DFT results

Task: estimate the DFT (PBE) result for C replacing N (next to 1 Al and 3 Ga) in GaAl2N3 [P63mc] (5.56% C).
Answer: a-axis length 3.157 Å, length of lattice vector c 15.42 Å, avg. dopant–NN distance (4 neighbors) 1.964 Å and change in cell volume per atom 0.736 %

Task: estimate the DFT (PBE) result for Ga replacing Si in WTiSi2 [P-6m2] (12.5% Ga).
Answer: DOS within ~0.4 eV of EF 0.563 states/eV per atom

Q: What does PET-OMAD-S (machine-learned potential) give for a neutral S interstitial in Cd2SSe [R3m] (28-atom cell, from the pure elements)?
A: The energy of formation is 1.28 eV.

Task: estimate the r2SCAN+D3(BJ)-ATM result for Te replacing As in InAl2P2As [P3m1] (1 in 9) (remark: doubtful).
Answer: substitution energy 1.26 eV

Q: What does DFT (PBEsol) give for In4GaBAl2Sb8 [Cm]?
A: The cell volume per atom is 30.5 Å³/atom.

Task: estimate the DFT-LDA result for CuPt-ordered In2PAs (remark: doubtful: it includes the strain energy of another functional's geometry).
Answer: E_f -0.21 eV per atom

Task: estimate the DFT (PBE) result for Mg5ZnO6 [P31m].
Answer: energy of mixing ΔE_mix (reference states: ZnO and MgO, both in space group P63mc) -4.026 meV/atom

Q: What does rSCAN give for a two-dimensional structure of HfSeTe?
A: The E_vac − E_VBM is 4.91 eV.

Task: estimate the hybrid DFT (HSE06) result for a two-dimensional structure of P-Cu2WS4 (3 layers).
Answer: E_vac − E_VBM 6.45 eV

Task: estimate the AM05 result for TiMo7 [Cmmm].
Answer: DOS within ~0.4 eV of EF 0.544 states/eV per atom

Task: estimate the DFT (PBEsol) result for Sb replacing Te (next to 1 Mg and 3 Zn) in MgZn3Te4 [Amm2] (under -0.75% of biaxial strain in the (001) plane, 25% Sb).
Answer: a-axis length 4.314 Å, b 8.652 Å, length of lattice vector c 12.48 Å, avg. dopant–NN distance (4 neighbors) 2.651 Å and change in cell volume per atom 0.116 %

Q: What does DFT (PBEsol) give for Sn5GeN8 [Pm]?
A: The cell volume per atom is 15.6 Å³/atom.